SrCaZnAsP (space group Cmc21), (010) surface, ending in Sr over As
functional: r²SCAN
empty surface states below conduction bottom: 0.10 eV
tensile surface stress averaged over directions: 0.5 N/m

Be2ZnS3(100) (space group No. 43), outermost layer S, subsurface ZnBe2S
functional: r²SCAN
empty surface states below conduction bottom: 0.14 eV
tensile surface stress averaged over directions: 0.4 N/m

FeB4O7 (space group P21/m), (100) surface, ending in BO over 3 O
functional: r2SCAN+U
empty surface states below conduction bottom: 0.77 eV
tensile surface stress averaged over directions: 1.8 N/m

C28H28CuN14(111) (space group No. 2), outermost layer H, subsurface N (out of C2HN2), C, H (out of CH), C, HN2, C (out of CH), CHN, H, H, H, C2HN (out of C2HN2), CH, CH3 and C2H2
functional: r2SCAN+rVV10
empty surface states below conduction bottom: 0.38 eV
tensile surface stress averaged over directions: 0.1 N/m

HfCa4N4(01-1) (space group No. 2), outermost layer Ca, subsurface N
functional: r²SCAN
empty surface states below conduction bottom: 0.56 eV
tensile surface stress averaged over directions: 0.8 N/m

Sr3NF3(110) (space group No. 221), outermost layer half a layer of Sr2F2, subsurface SrNF
functional: r²SCAN
remark: The ionisation energy lies outside the usual range, so it may be wrong
empty surface states below conduction bottom: 0.91 eV
tensile surface stress averaged over directions: 0.4 N/m

ZnBa3O4(10-11) (space group No. 167), outermost layer half a layer of BaZnO, subsurface Ba
functional: r²SCAN
empty surface states below conduction bottom: 0.14 eV
tensile surface stress averaged over directions: 0.3 N/m

triclinic WO3 (space group P-1), (100) surface, ending in half a plane of O over O and W
functional: r²SCAN
empty surface states below conduction bottom: 0.28 eV
tensile surface stress averaged over directions: 3.5 N/m

Ho3GaO6 (space group Cmc21), (100) surface, ending in half a plane of O over Ho, half a plane of O and HoGaO2
functional: r²SCAN
remark: 4f levels left out
empty surface states below conduction bottom: 0.71 eV
tensile surface stress averaged over directions: -0.4 N/m

chalcopyrite-type ZnGeP2(110), outermost layer ZnGeP2, subsurface ZnGeP2
functional: r²SCAN
empty surface states below conduction bottom: 0.67 eV
tensile surface stress averaged over directions: 0.7 N/m

Ca4PNSe (space group Cmcm), (110) surface, ending in half a plane of Ca over Ca
functional: r²SCAN
empty surface states below conduction bottom: 0.29 eV
tensile surface stress averaged over directions: 0.6 N/m

Cu2C3N3H5I2(102) (space group No. 2), outermost layer H, subsurface CN
functional: r2SCAN+rVV10
empty surface states below conduction bottom: 0.71 eV
tensile surface stress averaged over directions: 0.0 N/m